{"compound": "LiCaH3", "space_group": "Imma", "method": "r2SCAN", "formation enthalpy [eV atom⁻¹]": -0.57}
{"compound": "trigonal lanthanum fluoride", "method": "r2SCAN", "formation enthalpy [eV atom⁻¹]": -4.51, "measured": "formation enthalpy = -1763.9 kJ/mol"}